{"compound": "pristine TiN(100)", "system": "C atom (bonded to 3 H and Si; one of 3 alike) of intact adsorbed trimethyl(pyrrolidino)silane, adsorption density 0.86 nm⁻²", "method": "r²SCAN+rVV10", "minimum bond distance r_min(C–H) [Å]": 1.09, "longest C–H bond length [Å]": 1.10, "internuclear distance of the carbon-silicon bond [Å]": 1.87, "z − z(top heavy atom of the adsorbate-free surface) [Å]": 2.8}
{"compound": "α-cristobalite SiO2(101) with 4.9 single silanols per nm²", "system": "C atom (in C2H7HfO3Zn; bonded to 3 H and C) of the adsorbed product of the step Hf-O-H* + ZnEt2 → Hf-O-ZnEt* + C2H6 (earlier: HfCl4 binds at O-H and loses Cl as HCl, then H2O replaces the grafted group's Cl with OH, releasing HCl (three times)), coverage 0.61 per nm²", "method": "r²SCAN+rVV10", "remark": "the product may have lower forms", "minimum bond distance r_min(C–H) [Å]": 1.09, "longest C–H bond length [Å]": 1.10, "length of the C–C bond [Å]": 1.53, "z − z(top heavy atom of the adsorbate-free surface) [Å]": 1.6}
{"compound": "hydroxylated monoclinic HfO2(-111) surface (2.3 terminal OH/nm², 2.3 bridging OH/nm²)", "system": "C atom (in C8H8O2Ru; bonded to 2 H and 2 C; one of 2 alike) of the adsorbed product of the step Ru(chd)(CO)3 → Ru(chd)(CO)2* + CO (chd = 1,3-cyclohexadiene), adsorption density 0.76 nm⁻²", "method": "r²SCAN+rVV10", "remark": "the product may have lower forms", "minimum bond distance r_min(C–H) [Å]": 1.09, "longest C–H bond length [Å]": 1.10, "d_min(C–C) [Å]": 1.52, "max. C-C bond distance [Å]": 1.54, "z − z(top heavy atom of the adsorbate-free surface) [Å]": 3.5}
{"compound": "2×1-reconstructed Si(100) slab with both atoms of every dimer singly H-terminated", "system": "C atom (in CH3; bonded to 3 H, and to Si of the surface) of reacted GaMe3 (split into C2H6Ga (on Si) and CH3 (on Si)), adsorption density 0.85 nm⁻²", "method": "r²SCAN+rVV10", "remark": "other products may be lower", "minimum bond distance r_min(C–H) [Å]": 1.09, "longest C–H bond length [Å]": 1.10, "r(C_ads–Si_surf) [Å]": 1.89, "z − z(top heavy atom of the adsorbate-free surface) [Å]": 1.8}